Simulation summary

Formula, Symmetry, Case, expt., Method, Remark, Result
Pd₃Ru, #221, -, -, SevenNet-l3i5 (machine-learned potential), -, longitudinal acoustic velocity (polycrystalline average) 4.840 km s⁻¹; transverse acoustic velocity vT in polycrystalline form 2.232 km s⁻¹; Debye temperature from elastic constants 303.6 K
Cd2HgF6, P-3m1, -, -, DFT (LDA), -, Voigt–Reuss–Hill shear modulus 33.24 GPa; E_Hill 92.03 GPa; stiffness matrix element C11 172.1 GPa; stiffness matrix element C12 105.2 GPa; stiffness matrix element C13 116.6 GPa
InGaSe₂, #160, "+4.5% uniaxial strain along [1-100], other dimensions held", -, r²SCAN+D3(BJ), -, E_strain 12.83 meV per atom; applied uniaxial stress (σ > 0 for tension) 3.353 GPa
thallium bismuth selenide, #166, at 1.5 GPa, -, DFT-HSE06, -, calculated smallest direct gap 0.460 eV
MgZn₂Te₃, #156, -, -, DFT-PBE, -, volume 31.0 Å³ per atom
Ge3Br2I4, P-3m1, +1% biaxial strain in the (0001) plane, -, HSE06@PBE, -, calculated smallest direct gap 1.961 eV
half-Heusler YNiBi, F-43m, +1.5% biaxial strain in the (001) plane, -, revPBE, without LO-TO splitting, highest Γ-point phonon frequency 169 cm-1
MgZnO₂, #156, P3m1 order with 33% unlike pairs, "Mg0.5Zn0.5O (alloy): band gap = 4.5 eV (film, metastable solid solution)", HSE06@PBE, -, calculated energy band gap 3.28 eV